First-principles data

[mBEEF] La2CrCoO6 (R-3) (remark: doubtful: it includes the strain energy of another functional's geometry): ΔH_mix relative to LaCoO₃ (R3̄c) and LaCrO₃ (R3̄c) = 105.0 meV per atom